* Ni4CuAgAl6 in #12: DFT-LDA (remark: doubtful: it includes the strain energy of another functional's geometry) ΔE_mix vs. Cmmm Ni2CuAl3 and Cmmm Ni2AgAl3 8.067 meV per atom